DFT results

Compound	Space group	Case	Functional	Remark	Result	measured
BaSr3Hf2O7S	Cmmm, orthorhombic	-	r²SCAN	-	V/N 16.7 A^3/atom	-
Na7TlCl8	R-3m	-	r²SCAN+rVV10	-	calculated density 2.97 g/cm^3; energy relative to competing phases 10 meV atom⁻¹; cohesion energy 3.32 eV per atom	-
PmAl3	R-3m	-	r²SCAN	-	formation energy per atom -0.46 eV per atom	-
Sc3AlO6	R3	-	HSE	-	calculated bandgap 6.23 eV	-
CmIn31As32	P-43m, cubic	-	r²SCAN+rVV10	-	calculated density 5.68 g/cm^3; energy relative to competing phases 27 meV atom⁻¹; cohesion energy 3.25 eV per atom	-
RbNbSe2	R3m, rhombohedral	-	r²SCAN+rVV10	-	magnetic moment 0.00 μB per atom	-
Ba2Ac3As2S3	I4/mmm, tetragonal	-	r²SCAN	-	V/N 32.2 A^3/atom	-
AgMo2O7	P-1	-	r²SCAN+U	-	maximum on-site magnetic moment 0.46 Bohr magnetons; magnetization 0.00 T; FM stabilisation energy against the most favourable competing order -2 meV per magnetic atom	-
TaW2Pd	P42/mmc, tetragonal	-	r²SCAN	-	shear modulus 92 GPa; modulus of elasticity in tension 246 GPa	-
Mg3AsI3	P-3m1, trigonal	-	r²SCAN	-	V/N 31.0 A^3/atom	-
Sm4Cd2PdPtO12	P21/c, monoclinic	-	derived from HSE06, and from the study of doping limits (r²SCAN, against HSE06's band edges)	-	Fermi energy range ΔEF between the two doping limits 1.09 eV	-
ZnIn2TiO6	R3, rhombohedral	-	HSE	-	calculated bandgap 4.21 eV	-
Mg2RhSn	P63/mmc	-	r²SCAN	-	magnetic moment 0.00 μB per atom	-
InGeSiAs	Cc, monoclinic	-	r²SCAN	-	calculated density 4.92 g/cm^3; energy relative to competing phases 102 meV atom⁻¹; cohesion energy 3.54 eV per atom	-
CuSb31O48	P1	-	HSE	-	bandgap calculated with spin–orbit coupling (SOC) 1.54 eV; calculated density 5.34 g/cm^3; energy relative to competing phases 38 meV atom⁻¹	-
Y4AlN3	P63/mmc	-	r²SCAN	-	V/N 17.5 A^3/atom	-
LuTe2	Pnnm, orthorhombic	-	r²SCAN	-	V/N 33.9 A^3/atom	-
Na3CaCuMo3O12	Ia-3, cubic	(110) facet	r²SCAN	perhaps lowered by a distortion	surface energy per unit area 0.46 J/m^2	-
BaCaPd3PtTl2In2	Pm	(013) surface	GGA-PBEsol	-	surface energy per unit area 0.79 J/m^2	-
Nb6AgBi	Pm-3, cubic	-	r²SCAN	-	bulk modulus K 167 GPa	-
Hf3P2N2	R-3m, rhombohedral	(0001) facet, slab: large	r²SCAN	-	CO adsorption energy using the regularized-restored SCAN (r²SCAN) functional -0.53 eV	-
diantimony trisulfide (Sb2S3)	R-3m, rhombohedral	-	r²SCAN+D4	-	calculated density 4.60 g/cm^3; energy relative to competing phases 77 meV atom⁻¹	Sb2S3 (Pnma): density 4.64 g/cm³ (288 to 298 K)
Mg2Cu3Be	P4332, cubic	-	r²SCAN	-	V/N 13.2 A^3/atom	-
LiCdGaS3	Cc, monoclinic	-	r²SCAN+rVV10	-	calculated density 3.69 g/cm^3; energy relative to competing phases 10 meV atom⁻¹; cohesion energy 3.57 eV per atom	-
Te2S	C2, monoclinic	(100) facet	r²SCAN+rVV10	-	IP 4.95 eV	-
Th3As4	I-43d	-	DFT-LDA	-	magnetic moment 0.00 μB per atom	-
FeAu6HgBi4Sb12	R-3, rhombohedral	-	r²SCAN	-	maximum on-site magnetic moment 2.81 Bohr magnetons; magnetization 0.00 T; Fermi-level spin polarization magnitude 0.00 %	-
Ge3As2P	C2/m	(20-1) surface	r²SCAN+rVV10	-	surface energy per unit area 0.17 J/m^2	-
LiMn14S14I	I-4, tetragonal	-	HSE	-	V/N 22.7 A^3/atom	-
ScNi	Cmcm, orthorhombic	(010) facet	RPBE	-	RPBE-calculated hydrogen adsorption energy ΔE_H* -0.62 eV	-
Ti2Ru2PtTe	I4/mmm, tetragonal	-	r²SCAN	-	calculated bandgap 0.00 eV	-
Ba2(PO4)I	Pbcm, orthorhombic	(010) facet	band alignment in G0W0 (on r²SCAN's bands)	-	ionisation potential of the most stable crystal face from one-shot GW 7.72 eV; E_vac − E_CBM (G0W0, most stable face) 1.20 eV	-